First-principles data

DFT (PBEsol) run on molybdenum (Mo) in Im3̄m, randomly distributed substitutional Sn on Mo sites, concentration of 12.0 per 100 host sites finished: typical distance from Sn to the nearest Sn = 3.07 Å, typical distance from Sn to the nearest Mo = 2.74 Å, typical distance from Mo to the nearest Mo = 2.64 Å